Calculated properties

the gas-phase insertion WBr5 + SiF2 → W(SiBrF2)Br4 | collision theory for hard spheres 5 Å across (remark: not checked against measurements; no saddle was found, and the real rate may be far lower; may be far slower at low pressure) | log10 of an upper bound on the rate constant in cm³ molecule⁻¹ s⁻¹ (100 °C, high-pressure limit): -9.5 | log10 of an upper bound on the rate constant in cm³ molecule⁻¹ s⁻¹ (200 °C, high-pressure limit): -9.5 | log10 of an upper bound on the rate constant in cm³ molecule⁻¹ s⁻¹ (300 °C, high-pressure limit): -9.4 | log10 of an upper bound on the rate constant in cm³ molecule⁻¹ s⁻¹ (400 °C, high-pressure limit): -9.4
short-circuited Mo(110)/Hf0.5Zr0.5O2(001)/Mo(110) capacitor with a polar Pca2_1 film, 8 cation planes, ordered alloy, bcc Mo strained to fit the film, single-domain abrupt model, P vs cubic fluorite, top-interface electrode layer of Ti instead of Mo | PBEsol on r²SCAN+rVV10 geometries (remark: not checked against measurements; a band edge is near the Fermi level in r2SCAN+rVV10, so carriers may spill into the film; electrons in the film probably pin an interface's barrier) | difference between the polarities in the two interfaces' mean electron barrier (polarized up minus down): -0.39 eV
amorphous Ga-Zn-O with Ga:Zn = 1:1, O atom (neighbours Ga at 1.83 Å (which has 4 O), Zn at 1.92 Å (3 O), Zn at 1.92 Å (4 O); 2.86 Å from the defect) at an O vacancy (charge 0; the missing O was bonded to 1 Ga and 2 Zn; nearest metals Ga at 1.5 Å, Zn at 1.6 Å, Zn at 1.7 Å, Zn at 3.5 Å and Zn at 3.6 Å) | DFT (r2SCAN) (remark: such values missed their lab check; a learned potential made the glass) | quadrupole coupling C_Q of ¹⁷O: 5.49 MHz | field-gradient asymmetry η: 0.73
amorphous oxide with a metal composition of In:Ga:Zn = 3:1:1, In atom (bonded to 5 O at 2.07 to 2.57 Å), quenched sample no. 7, free of defects | LAK on r²SCAN geometries (remark: such values missed their lab check, which had only other elements; a learned potential made the glass) | quadrupole coupling C_Q of ¹¹⁵In: 215 MHz
hydroxylated β-Ga2O3(010) with 5.8 terminal and 5.8 bridging OH/nm², reaction O-H* + ZrCl4 → O-ZrCl3* + HCl (first ligand exchange), surface supercell of 1.37 nm² | RPBE//r²SCAN+rVV10 (remark: r2SCAN+rVV10 missed its lab check on barriers; other bonds change too; the path ends above the lowest product, and the step's own rise may be far lower) | overall barrier (largest rise from any state to a later one, desorption included): 1.11 eV
the gas-phase dissociative electron attachment e⁻ + Mo(NtBu)Br → MoBr + NtBu⁻ | CCSD(T)//ωB97X-D3(BJ) (remark: not checked against measurements; some of this molecule's thresholds have a large triples correction) | thermochemical threshold energy at 0 K: 4.61 eV
hexagonal WC [P-6m2, hexagonal], vacancy-mediated migration of Hf, replacing tungsten, with a tungsten-site vacancy as its partner | PBEsol on r²SCAN geometries (remark: not checked against measurements; may not be converged with the cell's size) | solute-vacancy binding energy (positive if they attract): 0.56 eV
*HCOOH → *HCOO + *H on Ir(211) predosed with fluorine to 12.8 atoms nm⁻², A = 1.09 nm² | harmonic transition-state theory on r²SCAN+rVV10//rev-vdW-DF2 (remark: the same calculation in rev-vdW-DF2 missed its lab check on clean surfaces' barriers; the barrier may be too high, as the path starts above the reactants' lowest state; the layer rearranges into a higher form than its reference, and a lower one may exist) | log10 of the forward rate constant in s⁻¹ (200 °C): -2.2 | log10 of the forward rate constant in s⁻¹ (300 °C): 0.4 | log10 of the forward rate constant in s⁻¹ (400 °C): 2.3 | log10 of the backward rate constant in s⁻¹ (300 °C, per site at unit coverages): 3.3 | log10 of the reaction probability per collision from the gas (300 °C, if the layer doesn't block it): -5.3
β-Si3N4(0001) with NH2 and NH coverages of 6.0 and 6.0 nm⁻², band of the wag of CH2 bonded to two C (mixed with the bend of CH bonded to two C and Ru; C-C stretch of CH bonded to two C and Ru; one mode per cell) at the reacting site after the step N-H* + Ru(EtCp)(dmpd) → N-Ru(EtCp)* + Hdmpd (dmpd = 2,4-dimethylpentadienyl), simulation cell of 1.5 nm² | rev-vdW-DF2 (remark: such values missed their lab check in r2SCAN+rVV10; the product may have lower forms) | harmonic wavenumber: 1298 cm-1
Aurivillius-phase SrBi2Ta2O9 [Cmc21], Ag on Bi's site | r²SCAN with HSE06 band edges (remark: less sure for a partly filled d or f shell; the host's gap is unsure) | transition level above valence band (+3/+2): 0.84 eV | transition level below conduction band (+3/+2): 2.92 eV | transition level above valence band (+2/0): 0.88 eV | transition level below conduction band (+2/0): 2.88 eV | transition level above valence band (0/-2): 1.67 eV | transition level below conduction band (0/-2): 2.10 eV
amorphous Ga-Zn-O with Ga:Zn = 2:1, O atom (bonded to 2 Ga and 1 Zn; 3.84 Å from the defect) at an O vacancy with one H 4.1 Å away (charge -1; as H on metal; the missing O was bonded to 2 Ga and 1 Zn; the metals nearest to the vacant site are Zn at 1.3 Å, Ga at 1.4 Å, Ga at 2.5 Å, Ga at 3.3 Å and Ga at 3.7 Å) | DFT (r2SCAN) (remark: such values missed their lab check; a learned potential made the glass; metals trap two of the electrons; includes a lasting rearrangement of the glass) | quadrupole coupling C_Q of ¹⁷O: 5.26 MHz | field-gradient asymmetry η: 0.19
rutile SnO2 [P4_2/mnm, tetragonal], Sb-vacancy pair (Sb_Sn–V_Sn), charge -2, spin 1/2, about C1 symmetry, nucleus: Sn with 6 O at 1.93 to 2.12 Å, 2.09 Å from the atom with the most spin | DD-PBE0 on HSE06 geometries (remark: not fully relaxed; the isotropic part lacks core polarization) | isotropic ¹¹⁹Sn hyperfine coupling a: 155 MHz | axial ¹¹⁹Sn hyperfine coupling b (A∥ = a + 2b): 6.15 MHz
cubic Al4Sb3As [P-43m, cubic], H interstitial defect, alloy with ordered site occupancies | hybrid DFT (HSE06) (remark: a lower state may be missing; spin-orbit coupling matters here, and is left out) | transition level above valence band (+1/-1): 0.61 eV | transition level below conduction band (+1/-1): 0.82 eV
dried amorphous SiO2, with strained, exposed Si and 1.4 free OH per nm², Si atom (bonded to 3 O and C) of intact adsorbed (3-aminopropyl)triethoxysilane, coverage 0.69 per nm² | HSE06 ΔSCF on r²SCAN+rVV10 geometries (remark: not checked against measurements; one small patch, and a learned potential made the glass; the surface is metastable, as it has a lower form) | core-level Si 2p3/2 binding-energy shift (relative to Si bonded to 3 O and C in gaseous APTES): 0.95 eV
the reaction MoF6* + Al* → MoF5* + AlF* on Mo(321) precovered with 5.4 Al per nm², 1.11 nm² cell | optB88-vdW//rev-vdW-DF2 (remark: the same calculation in rev-vdW-DF2 missed its lab check on clean surfaces' barriers; a lower minimum lies just before the saddle; further bonds break past the saddle) | activation barrier from the separately adsorbed reactants: 0.20 eV
zircon-type HfSiO4, B-Ti pair (B_Si–Ti_Hf), lowest-energy configuration for each charge state | DD-r²SCAN (remark: the pair may not be bound; not checked against measurements) | relaxation volume (charge -2, Fermi level at the valence band top): -5.8 Å³ | relaxation volume (charge -2, Fermi level at the conduction band bottom): -13.6 Å³
elementary step CH3CH2CH2CH* + * → CH3CH2CH2C* + H* on Rh(100) | harmonic transition-state theory on rev-vdW-DF2 (remark: this method missed its lab check on barriers) | log10 of the forward rate constant in s⁻¹ (200 °C): 13.0 | log10 of the forward rate constant in s⁻¹ (300 °C): 13.1 | log10 of the forward rate constant in s⁻¹ (400 °C): 13.1 | log10 of the backward rate constant in s⁻¹ (300 °C, per site at unit coverages): 5.2
HfO2(001) (monoclinic, clean surface), Ta atom (in Cl4Ta; bonded to 4 Cl, and to 2 O of the surface) of reacted TaCl5 (split into Cl4Ta (on Hf and O) and Cl (on Hf)), coverage 0.95 × 10¹⁴ cm⁻² | r²SCAN on r²SCAN+rVV10 geometries (remark: the surface is metastable, as it has a lower form; other products may be lower) | Bader charge of Ta (ground state): 2.68 e | Bader charge of Ta (with the core hole, counting its charge): 2.43 e | adsorbate's gain of Bader electrons with the core hole (which overstates the charge transfer): 0.49
monoclinic ZrO2, Nb-O pair (Nb_Zr–O_i), charge 0, spin 1/2, about C1 symmetry, nucleus: Zr with 7 O at 2.06 to 2.30 Å, 3.13 Å from the atom with the most spin | hybrid DFT (HSE06) (remark: this charge is never the stable one; the isotropic part is numerically unsure by about 3 MHz; the isotropic part lacks core polarization) | principal ⁹¹Zr hyperfine value (smallest in size): 5.94 MHz | principal ⁹¹Zr hyperfine value (middle in size): 6.20 MHz | principal ⁹¹Zr hyperfine value (largest in size): 6.76 MHz
a-TiSi2O6, reaction Si-O + NH3 → Si-NH2 + H-O of one molecule with one Si-O bond, one site selected for a low-lying product, d(Si–O) = 1.61 Å, ∠Si–O–Ti = 159°, attacked Si with 4 O neighbors, leaving O with 1 Si and 1 Ti | r²SCAN+rVV10 (remark: barely checked against measurements; a learned potential made the glass; other bonds change too; probably about 0.2 eV too low, to judge by coupled cluster on molecules; the search is unsure in glasses with a metal; the highest of 3 saddles) | activation barrier (from the molecule's lowest state beside the bond): 0.65 eV
formation of the neutral complex [Ba(C4H4O6)(H2O)6] from [Ba(H2O)9]²⁺ and C4H4O6²⁻ with release of 3 H2O in aqueous solution, ligand, in any protonation state: L-tartrate | PBE0-D3(BJ)/SMD//B3LYP-D4 with 12 explicit outer waters (remark: the same calculation in ωB97M-V/SMD missed its lab check; the method's mean absolute error on like measurements is 3.3 log units) | log10 of the binding constant at 25 °C: 6.0
the reaction AlCl3* → AlCl2* + Cl* on Al-terminated RuAl(100) precovered with 1.9 PF3 per nm², 1.07 nm² cell | rev-vdW-DF2 (remark: this method missed its lab check on clean surfaces' barriers; the clean surface's value is doubtful) | energy of the transition state less that on the clean surface, both relative to the gas: 0.00 eV
hexagonal La2O3 [P-3m1], Si on La's site next to Y on La's site, charge +1, C1 but nearly Cs symmetry, local vibrational mode: the 2nd highest of 4 | PBEsol at r²SCAN's lattice (remark: its lab check passed, but had no case like this) | harmonic wavenumber: 815 cm-1
clean Ru(0001), band of the bend of SiH bonded to three Ru (2 modes per cell) at the reacting site before the step SiH2* → SiH* + H* (earlier: SiH4 dissociates at its bond to H, then the fragment gives H to the face), simulation cell of 1.0 nm² | DFT-PBEsol (remark: such values missed their lab check in r2SCAN+rVV10; one H had left the Si atom beforehand, which the equation doesn't show) | harmonic wavenumber (intensity-weighted mean): 483 cm-1